{"compound": "ZrAu₄", "space_group": "I4/m", "system": "-1% biaxial strain in the (001) plane", "method": "DFT (LDA)", "computed VBM–CBM gap [eV]": 0.0}
{"compound": "SnCd₃Se₄", "space_group": "I4/mmm", "system": "-3% biaxial strain in the (001) plane", "method": "DFT-HSE06", "computed VBM–CBM gap [eV]": 0.0}
{"compound": "ordered Hf₀.₅Ti₀.₅TaSi₂", "space_group": "Pmmm", "method": "DFT-PBEsol", "computed VBM–CBM gap [eV]": 0.0}
{"compound": "AuCu", "space_group": "Pm-3m", "system": "on the lattice of PdCu", "method": "GW (G0W0@PBEsol)", "computed VBM–CBM gap [eV]": 0.0}
{"compound": "Nb₂Ni", "space_group": "P4/nmm", "method": "DFT-HSE06", "computed VBM–CBM gap [eV]": 0.0}
{"compound": "FeNiCu2", "space_group": "P4mm", "method": "PBEsol+SOC", "computed VBM–CBM gap [eV]": 0.0}
{"compound": "CoCu", "space_group": "C2", "method": "DFT-PBEsol", "computed VBM–CBM gap [eV]": 0.0}
{"compound": "K₂Se₅", "space_group": "C2/m", "system": "at 2 GPa", "method": "PBE0", "computed VBM–CBM gap [eV]": 2.1}
{"compound": "SnClI", "space_group": "Pnma", "system": "+0.5% uniaxial strain along [010]", "method": "DFT (LDA)", "computed VBM–CBM gap [eV]": 2.3}
{"compound": "ordered Cd₀.₅Hg₀.₅Se₀.₂₅Te₀.₇₅", "space_group": "Ima2", "method": "revPBE0", "computed VBM–CBM gap [eV]": 1.0}
{"compound": "V₄C₃", "space_group": "R-3m", "method": "vdW-DF-cx", "computed VBM–CBM gap [eV]": 0.0}
{"compound": "Ta2WSiC4", "space_group": "P3m1", "system": "+2.25% biaxial strain in the (0001) plane", "method": "DFT-HSE06", "computed VBM–CBM gap [eV]": 0.0}
{"compound": "CrMoP2", "space_group": "P-6m2", "system": "P-6m2 order with 12% unlike pairs", "method": "HSEsol", "computed VBM–CBM gap [eV]": 0.0}
{"compound": "InSiO₃", "space_group": "P-31m", "system": "on the lattice of InGeO3", "method": "DFT-HSE06", "computed VBM–CBM gap [eV]": 2.6}
{"compound": "C₆N₄", "space_group": "P2₁/c", "system": "at 2 GPa", "method": "HSE06+D3", "computed VBM–CBM gap [eV]": 3.0}
{"compound": "MnCuCo₄Sn₂", "space_group": "P4/mmm", "system": "+0.75% biaxial strain in the (001) plane", "method": "HISS", "remark": "doubtful: it relaxed to a cell whose proportions differ from the given one's by over 8%", "computed VBM–CBM gap [eV]": 0.0}
{"compound": "GeSc2Te4", "space_group": "I-4", "method": "revTPSS", "computed VBM–CBM gap [eV]": 0.5}
{"compound": "SrLaRu2Si2", "space_group": "P4mm", "method": "PBEsol+DMFT", "computed VBM–CBM gap [eV]": 0.0}
{"compound": "ordered Al₂Si₁.₅Ge₀.₅O₇", "space_group": "R-3m", "method": "DFT-r2SCAN", "computed VBM–CBM gap [eV]": 3.1}
{"compound": "ErAgTe₂", "space_group": "P-42₁m", "system": "at 2 GPa", "method": "DFT-r2SCAN", "remark": "doubtful: so small a gap may close between the k-points", "computed VBM–CBM gap [eV]": 0.0}
{"compound": "In₂TiF₆", "space_group": "P-3m1", "system": "+1.6% uniaxial strain along [1-100]", "method": "DFT-PBEsol", "computed VBM–CBM gap [eV]": 2.5}
{"compound": "Cs₂AgBiCl₆", "space_group": "P4/mmm", "system": "P4/mmm order with 67% unlike pairs", "method": "DFT (LDA)", "computed VBM–CBM gap [eV]": 0.3, "observed": "Cs2AgBiCl6 (elpasolite (double perovskite), Fm-3m): band gap 2.77 eV (powder, indirect)"}
{"compound": "Zr₈Ir₅RhNi₂", "space_group": "Cm", "method": "HISS", "computed VBM–CBM gap [eV]": 0.0}
{"compound": "C₁₀H₂₂MgN₄O₁₆P₄", "space_group": "P-1", "system": "at 8 GPa", "method": "r2SCANh", "computed VBM–CBM gap [eV]": 5.3}
{"compound": "MgHg2WN4", "space_group": "I-42m", "method": "BLYP", "computed VBM–CBM gap [eV]": 0.2}
{"compound": "Zn₈S₃O₂SeTe₂", "space_group": "Pmm2", "method": "DFT-HSE06", "computed VBM–CBM gap [eV]": 0.0}
{"compound": "Ca₅Ag₄Al", "space_group": "P4/mmm", "method": "DFT-HSE06", "computed VBM–CBM gap [eV]": 0.0}
{"compound": "TiMnTe₄", "space_group": "P-3m1", "method": "rev-vdW-DF2+SOC", "computed VBM–CBM gap [eV]": 0.0}
{"compound": "C16H11BrO", "space_group": "P21/c", "method": "rev-vdW-DF2", "computed VBM–CBM gap [eV]": 1.9}
{"compound": "ZrV3Co4Ge4", "space_group": "Pm", "method": "DFT-HSE06", "computed VBM–CBM gap [eV]": 0.0}
{"compound": "Ti₅Cu₆Al", "space_group": "Immm", "system": "+1.6% biaxial strain in the (010) plane", "method": "DFT-HSE06", "computed VBM–CBM gap [eV]": 0.0}
{"compound": "Sc2Pd3Ag", "space_group": "P4mm", "system": "-2% biaxial strain in the (001) plane", "method": "HLE17", "computed VBM–CBM gap [eV]": 0.0}